formula & space group & case & method & remark & result \\
\hline
carborundum (SiC) & P6₃mc, hexagonal & Sc_Si at the C-core 90° Shockley partial in the basal plane, 4H polytype, Burgers vector 1/3⟨1-100⟩, line along ⟨11-20⟩, glide plane (0001), core structure: glide set, with the double-period reconstruction, one defect per 12.3 Å of line & dielectric-dependent r²SCAN hybrid on r²SCAN geometries & the same calculation in r2SCAN missed its lab check in Si & dislocation binding energy of the defect with charge -1, positive if attractive 1.25 eV \\
elemental silicon (Si) & Fd3̄m, cubic & interstitial Na at the perfect screw dislocation, Burgers vector 1/2⟨110⟩, line along ⟨110⟩, core structure: glide set, reconstructed with a double period, one defect per 15.4 Å of line & dielectric-dependent r²SCAN hybrid on r²SCAN geometries & the same calculation in r2SCAN missed its lab check; the clean core has a lower form, which was corrected for & dislocation binding energy of the defect with charge +1, positive if attractive 1.37 eV \\
gallium monoarsenide (GaAs) & F4̄3m, cubic & As-site Bi at the 30° Ga-core Shockley partial, Burgers vector 1/6⟨112⟩, line along ⟨110⟩, glide plane (111), core structure: glide set, with its core atoms paired along the line, one defect per 16.0 Å of line & r2SCAN meta-GGA & this method missed its lab check in Si & dislocation binding energy of the defect with charge 0, positive if attractive 0.36 eV \\
aluminium nitride (AlN) & P6₃mc, hexagonal & substitutional Ti on the Al site at a pure-screw threading dislocation (b = c), screw dislocation, b = [0001], line parallel to b, lowest-energy core configuration found, 1 defect per 10.0 Å of dislocation length & HSE06 on r²SCAN geometries & the same calculation in r2SCAN missed its lab check in Si & defect–dislocation interaction energy, attraction counted as positive, Fermi energy 1.8 eV above the valence band edge 1.19 eV; defect–dislocation interaction energy, attraction counted as positive, Fermi energy 3.94 eV above the valence band edge 2.63 eV \\
columbium (Nb) & Im3̄m, cubic & substitutional Ga on the Nb site at the 1/2⟨111⟩ screw dislocation, Burgers vector b = 1/2⟨111⟩, ξ = ⟨111⟩, linear defect density of 1 per 8.5 Å & GGA-PBEsol & the same calculation in r2SCAN missed its lab check in other metals & Eb to the dislocation, positive if attractive 0.10 eV \\
aluminium antimonide (AlSb) & F4̄3m, cubic & hydrogen interstitial at the Al-core 30-degree Shockley partial, Burgers vector 1/6⟨112⟩, line along ⟨110⟩, glide plane (111), core structure: glide set, with its core atoms paired along the line, one defect per 17.5 Å of line & HSE06 on r²SCAN geometries & the same calculation in r2SCAN missed its lab check in Si; includes the potential of a charged line, which depends on the cell & defect–dislocation interaction energy, attraction counted as positive, Fermi energy 0.28 eV above the valence band edge 1.76 eV; defect–dislocation interaction energy, attraction counted as positive, Fermi energy 1.35 eV above the valence band edge 0.43 eV \\
gallium mononitride (GaN) & P6₃mc, hexagonal & Ga-site Ni at a full basal ⟨a⟩ screw dislocation, Burgers vector 1/3⟨11-20⟩, line along ⟨11-20⟩, core structure: shuffle set, in the middle of a six-membered ring, one defect per 12.7 Å of line & HSE06 on r²SCAN geometries & the same calculation in r2SCAN missed its lab check in Si & Eb to the dislocation (Eb > 0 attractive), EF at midgap, q_core = -1, q_bulk = 0 0.84 eV; dislocation binding energy of the defect with charge 0, positive if attractive 0.31 eV; dislocation binding energy of the defect with charge -1, positive if attractive 0.91 eV \\
aluminium arsenide (AlAs) & F4̄3m, cubic & Cu_Al at the Al core of the 30° Shockley partial dislocation, Burgers vector 1/6⟨112⟩, line along ⟨110⟩, glide plane (111), core structure: glide set, with its core atoms paired along the line, one defect per 16.1 Å of line & r2SCAN meta-GGA & this method missed its lab check in Si & defect–dislocation interaction energy, attraction counted as positive, Fermi energy 0.69 eV above the valence band edge 1.67 eV; defect–dislocation interaction energy, attraction counted as positive, Fermi energy 1.4 eV above the valence band edge 0.48 eV \\
germanium (Ge) & Fd3̄m, cubic & substitutional Ag on the Ge site at the 90° Shockley partial dislocation, Burgers vector 1/6⟨112⟩, line along ⟨110⟩, glide plane (111), core structure: glide set, with the double-period reconstruction, one defect per 16.1 Å of line & dielectric-dependent r²SCAN hybrid on r²SCAN geometries & the same calculation in r2SCAN missed its lab check in Si; an electronic state is unsure & dislocation binding energy of the defect with charge -1, positive if attractive 1.36 eV \\
gallium(III) antimonide (GaSb) & F4̄3m, cubic & Si_Ga at the Ga core of the 30° Shockley partial dislocation, Burgers vector 1/6⟨112⟩, line along ⟨110⟩, glide plane (111), core structure: glide set, with its core atoms paired along the line, one defect per 17.3 Å of line & dielectric-dependent r²SCAN hybrid on r²SCAN geometries & the same calculation in r2SCAN missed its lab check in Si; includes the potential of a charged line, which depends on the cell; an electronic state is unsure & dislocation binding energy of the defect with charge +1, positive if attractive 0.54 eV \\
indium monophosphide (InP) & F4̄3m, cubic & P-site N at the 30° In-core Shockley partial, Burgers vector 1/6⟨112⟩, line along ⟨110⟩, glide plane (111), core structure: glide set, with its core atoms paired along the line, one defect per 16.7 Å of line & r2SCAN meta-GGA & this method missed its lab check in Si & defect–dislocation interaction energy, attraction counted as positive, Fermi energy 0.56 eV above the valence band edge 0.37 eV; defect–dislocation interaction energy, attraction counted as positive, Fermi energy 1.01 eV above the valence band edge 0.35 eV \\
BP & F-43m & interstitial Cu at the P core of the 30° Shockley partial, Burgers vector 1/6⟨112⟩, line along ⟨110⟩, glide plane (111), core structure: glide set, with its core atoms paired along the line, one defect per 12.8 Å of line & r2SCAN meta-GGA & this method missed its lab check in Si; includes the potential of a charged line, which depends on the cell & defect–dislocation interaction energy, attraction counted as positive, Fermi energy 0.15 eV above the valence band edge 0.98 eV; defect–dislocation interaction energy, attraction counted as positive, Fermi energy 1.15 eV above the valence band edge 2.38 eV \\